{"compound": "hexagonal MgTa2B6", "space_group": "No. 191", "method": "GAM", "remark": "without LO-TO splitting", "highest phonon wavenumber at q = 0 (without LO–TO splitting) [cm⁻¹]": 1004}
{"compound": "trigonal In6Te2Se3S", "space_group": "No. 156", "method": "rev-vdW-DF2", "remark": "without LO-TO splitting", "highest phonon wavenumber at q = 0 (without LO–TO splitting) [cm⁻¹]": 234}